Calculated properties

Task: estimate the GGA-PBEsol result for cubic ScAuGe (F-43m, No. 216).
Answer: density 8.786 g/cm³, mean distance to the nearest neighbour 2.683 Å, lattice constant a 6.195 Å and mean distance from the Ge site to its 4 nearest neighbours 2.683 Å

Task: estimate the GGA-PBEsol result for orthorhombic IrCu (Pmmn, No. 59).
Answer: density 16.32 g/cm³, mean distance to the nearest neighbour 2.577 Å, lattice constant a 2.679 Å, lattice constant b 3.739 Å, lattice constant c 5.196 Å and mean distance from the Ir site to its 12 nearest neighbours 2.644 Å

Task: estimate the GGA-PBEsol result for TaMoN (P3m1).
Answer: density 12.72 g/cm³, mean distance to the nearest neighbour 2.120 Å, lattice constant a 3.068 Å, lattice constant c 4.655 Å and mean distance from the Ta site to its 3 nearest neighbours 2.137 Å

Q: What does GGA-PBEsol give for tetragonal GaAl2AsN4 (I-42m, No. 121)?
A: The density is 4.462 g/cm³, the mean distance to the nearest neighbour is 1.946 Å, the lattice constant a is 4.563 Å, the lattice constant c is 9.103 Å and the mean distance from the As site to its 4 nearest neighbours is 2.145 Å.

Task: estimate the r²SCAN result for α-tin (Fd-3m, No. 227) ((001) plane strained biaxially by +3%).
Answer: density 5.401 g/cm³, mean distance to the nearest neighbour 2.875 Å, shortest distance from Sn to its first shell of neighbours 2.875 Å, longest distance from Sn to its first shell of neighbours 2.875 Å and strain normal to the (001) plane -2.873 %
When unstrained Sn (gray tin, diamond type, Fd-3m) is measured, the density is 5.8 g/cm³.

Q: What does GGA-PBEsol give for rock-salt potassium chloride?
A: The density is 2.029 g/cm³, the mean distance to the nearest neighbour is 3.124 Å, the lattice constant a is 6.249 Å and the mean distance from the K site to its 6 nearest neighbours is 3.124 Å.
Experimentally, KCl (Fm-3m) has a density of 1.984 g/cm³ (sylvine) and a = 6.3 Å (298 K).

Q: What does GGA-PBEsol give for tetragonal Y2BiAs (P4/mmm, No. 123)?
A: The density is 7.064 g/cm³, the mean distance to the nearest neighbour is 3.004 Å, the mean distance from As to its 6 nearest neighbours is 3.005 Å and the mean distance from Bi to its 6 nearest neighbours is 3.005 Å.

Q: What does r²SCAN give for antifluorite rubidium selenide (Fm-3m, No. 225) ((001) plane strained biaxially by +1.5%)?
A: The density is 3.122 g/cm³, the mean distance to the nearest neighbour is 3.508 Å, the shortest distance from Rb to its first shell of neighbours is 3.508 Å, the longest distance from Rb to its first shell of neighbours is 3.508 Å and the strain normal to the (001) plane is -1.159 %.
Experimentally, unstrained Rb2Se (cubic, Fm-3m) has a density of 3.22 g/cm³ (298 K).

Q: What does GGA-PBEsol give for Li4SO (P4/mmm)?
A: The density is 1.839 g/cm³, the mean distance to the nearest neighbour is 2.172 Å, the mean distance from O to its 8 nearest neighbours is 2.140 Å and the mean distance from S to its 8 nearest neighbours is 2.333 Å.

Q: What does r²SCAN give for monoclinic tin dioxide (Cc, No. 9)?
A: The density is 3.740 g/cm³, the mean distance to the nearest neighbour is 1.940 Å, the lattice constant a is 5.668 Å, the lattice constant b is 9.971 Å, the lattice constant c is 9.475 Å and the β of the conventional cell is 90.88 °.
Experimentally, SnO2 (tetragonal, hexagonal or orthorhombic) has a density of 6.95 g/cm³.

Task: estimate the r²SCAN result for hexagonal MoSiC2 (P63mc, No. 186).
Answer: density 5.288 g/cm³, mean distance to the nearest neighbour 1.929 Å, lattice constant a 3.106 Å, lattice constant c 11.13 Å and mean distance from the Mo site to its 4 nearest neighbours 2.047 Å

Q: What does GGA-PBEsol give for trigonal InAl2P3 (P3m1, No. 156)?
A: The density is 3.291 g/cm³, the mean distance to the nearest neighbour is 2.390 Å, the lattice constant a is 3.962 Å, the lattice constant c is 9.717 Å and the mean distance from the In site to its 4 nearest neighbours is 2.499 Å.